{"compound": "low-density amorphous structure of InGaZnO₄ at 5.24 grams per cubic centimetre", "system": "O atom (bonded to 1 In and 2 Ga; 3.45 Å from the defect) at an O vacancy holding one H (charge +1; as H on metal; the missing O was bonded to 2 Ga and 1 Zn; nearest metals Ga at 1.8 Å, Zn at 2.0 Å, Ga at 2.7 Å, Zn at 3.1 Å and Zn at 3.6 Å)", "method": "HSE06 on r2SCAN geometries", "remark": "such values missed their lab check; a learned potential made the glass", "nuclear quadrupole coupling constant C_Q of ¹⁷O [MHz]": 5.95}